First-principles data

Compound; Space group; Functional; Remark; Magnetic moment [μB per atom]
Mn2Ni4PtPd; Pmmm; DFT-HSE06; doubtful: it relaxed to a cell whose proportions differ from the given one's by over 8%; 1.50